Task: estimate the a mean-field microkinetic model on rev-vdW-DF2 (worse than guessing on published processes) result for thermal ALD of Mo on Mo(110) using MoOF$_4$ followed by AlH$_3$(N(CH$_3$)$_3$) (doses: 10 Pa for 2 s then 100 Pa for 10 s, with 5 s purges) (remark: this model missed its lab check; some by-products' volatility is assumed; saturation is unsure, as dense layers rebuild the surface; by-products leave only because the model's crowding weakens their binding; the cycles deposit an excess of the co-reactant's metal, off the film's composition, with solid Al2O3 favoured; the co-reactant alone keeps depositing its own metal; the outcome rests on a by-product's vapour pressure, which is very unsure).
Answer: net Mo atom uptake per ALD cycle at 400 °C 0.31 atoms/nm²